With PET-OMat-S (machine-learned potential), we obtain for B2 TiCu a total-energy difference E − E_P-6m2 of -147.2 meV/atom.

Calculations on Si5GeN8 in Cc (-2.4% uniaxial strain along [100], other dimensions held) with GFN1-xTB (tight binding) (remark: doubtful) yield a hole effective mass mh* harmonically averaged over directions of 2.385 mₑ.